A Zn atom (bonded to 4 O; 2.36 Å from the defect) at interstitial H (charge -1; as a hydroxyl; nearest metals Zn at 2.4 Å, Zn at 2.4 Å, Ga at 2.6 Å, In at 2.9 Å and In at 3.5 Å) in low-density amorphous InGaZnO4 (5.24 g/cm³) was studied in HSE06 on r²SCAN geometries (remark: such values missed their lab check; a learned potential made the glass; it may ionize in a larger cell; metals trap two of the electrons, and in HSE06 such forms are almost never as stable as charge +1), where its quadrupole coupling C_Q of ⁶⁷Zn equals -11.2 MHz. Within HSE06 on r²SCAN geometries, a Zn atom (bonded to 4 O; 3.48 Å from the defect) (the lower in coupling of 2 such) at an O vacancy (charge 0; the missing O was bonded to 2 In and 1 Zn; nearest metals Zn at 1.7 Å, In at 1.9 Å, In at 2.1 Å, In at 3.3 Å and Zn at 3.5 Å) in amorphous In-Ga-Zn oxide (In:Ga:Zn = 2:1:3) (remark: such values missed their lab check; a learned potential made the glass; it may ionize in a larger cell) is found to have a quadrupole coupling C_Q of ⁶⁷Zn of -15.2 MHz. Within r2SCAN meta-GGA, a Zn atom (bonded to 5 O; 3.92 Å from the defect) at an O vacancy holding one H (charge +1; as H on metal; the missing O was bonded to 1 In, 1 Ga and 2 Zn; nearest metals Ga at 1.8 Å, Zn at 2.0 Å, In at 2.1 Å, Zn at 2.7 Å and Zn at 3.0 Å) in amorphous In-Ga-Zn-O (In:Ga:Zn = 5:1:6) (remark: such values missed their lab check; a learned potential made the glass) is found to have a quadrupole coupling C_Q of ⁶⁷Zn of 21.7 MHz and a field-gradient asymmetry η of 0.76. A Zn atom (bonded to 4 O at 1.98 to 2.11 Å) in amorphous In-Zn-O with In:Zn = 1:3 (defect-free, melt-quenched sample 1) was studied in HSE06 on r²SCAN geometries (remark: such values missed their lab check; a learned potential made the glass), where its quadrupole coupling C_Q of ⁶⁷Zn equals -21.5 MHz. A Zn atom (bonded to 4 O; 2.94 Å from the defect) at an O vacancy holding two H (charge +2; as one H on metal and a hydroxyl; the missing O was bonded to 1 Ga and 3 Zn; nearest metals Ga at 1.8 Å, Zn at 2.1 Å, Zn at 2.3 Å, Zn at 2.8 Å and Zn at 3.3 Å) in amorphous In-Ga-Zn oxide (In:Ga:Zn = 1:3:6) was studied in HSE06 on r²SCAN geometries (remark: such values missed their lab check; a learned potential made the glass; the structure isn't a minimum in HSE06), where its quadrupole coupling C_Q of ⁶⁷Zn equals -35.2 MHz. Within HSE06 on r²SCAN geometries, a Zn atom (bonded to 4 O; 3.62 Å from the defect) at an O vacancy (charge 0; the missing O was bonded to 2 Ga and 1 Zn; nearest metals Ga at 1.4 Å, Ga at 1.6 Å, Zn at 1.7 Å, Zn at 3.3 Å and Zn at 3.4 Å) in amorphous Ga-Zn-O with Ga:Zn = 1:5 (remark: such values missed their lab check; a learned potential made the glass) is found to have a quadrupole coupling C_Q of ⁶⁷Zn of 23.4 MHz. A Zn atom (bonded to 4 O; 3.43 Å from the defect) at an O vacancy holding two H (charge +2; as one H on metal and a hydroxyl; the missing O was bonded to 4 In; nearest metals In at 2.0 Å, In at 2.1 Å, In at 2.4 Å, In at 2.6 Å and In at 3.5 Å) in amorphous In-Zn oxide (In:Zn = 1:1) was studied in LAK on r²SCAN geometries (remark: such values missed their lab check; a learned potential made the glass), where its quadrupole coupling C_Q of ⁶⁷Zn equals 12.8 MHz. A Zn atom (neighbours O at 1.94, 1.96 and 2.24 Å; H at 1.61 Å; nearest metal Zn at 2.57 Å; 1.61 Å from the defect) at interstitial H (charge -1; as H on metal; nearest metals Zn at 1.6 Å, Zn at 2.0 Å, Ga at 2.5 Å, In at 3.2 Å and In at 3.2 Å) in amorphous In-Ga-Zn-O (In:Ga:Zn = 4:2:3) was studied in HSE06 on r²SCAN geometries (remark: such values missed their lab check; a learned potential made the glass; usually not the lowest form at this charge), where its quadrupole coupling C_Q of ⁶⁷Zn equals 34.3 MHz and its field-gradient asymmetry η equals 0.67. A Zn atom (bonded to 5 O at 1.90 to 2.19 Å) in amorphous In-Ga-Zn-O (In:Ga:Zn = 1:1:2) (defect-free, melt-quenched sample 4) was studied in LAK on r²SCAN geometries (remark: such values missed their lab check; a learned potential made the glass), where its quadrupole coupling C_Q of ⁶⁷Zn equals -24.0 MHz. Within LAK on r²SCAN geometries, a Zn atom (bonded to 5 O; 3.30 Å from the defect) at interstitial H (charge -1; as H on metal; nearest metals Ga at 1.6 Å, In at 2.2 Å, Zn at 3.2 Å, Zn at 3.3 Å and Zn at 3.3 Å) in amorphous In-Ga-Zn oxide (In:Ga:Zn = 3:1:2) (remark: such values missed their lab check; a learned potential made the glass; usually not the lowest form at this charge; the sign means little, as η is near 1) is found to have a quadrupole coupling C_Q of ⁶⁷Zn of -10.3 MHz. A Zn atom (bonded to 4 O; 3.69 Å from the defect) at interstitial H (charge +1; as a hydroxyl; nearest metals Zn at 2.3 Å, Zn at 2.4 Å, Zn at 2.4 Å, Zn at 2.6 Å and Zn at 2.7 Å) in amorphous In-Ga-Zn oxide (In:Ga:Zn = 1:1:4) was studied in r2SCAN meta-GGA (remark: such values missed their lab check; a learned potential made the glass; includes a lasting rearrangement of the glass), where its quadrupole coupling C_Q of ⁶⁷Zn equals -31.9 MHz and its field-gradient asymmetry η equals 0.58. A Zn atom (bonded to 4 O; 3.27 Å from the defect) at an O vacancy holding two H (charge +2; as one H on metal and a hydroxyl; the missing O was bonded to 1 In and 2 Ga; nearest metals Ga at 2.0 Å, In at 2.0 Å, Ga at 2.5 Å, Zn at 3.5 Å and Ga at 3.5 Å) in amorphous In-Ga-Zn oxide (In:Ga:Zn = 2:3:1) was studied in HSE06 on r²SCAN geometries (remark: such values missed their lab check; a learned potential made the glass), where its quadrupole coupling C_Q of ⁶⁷Zn equals 15.1 MHz.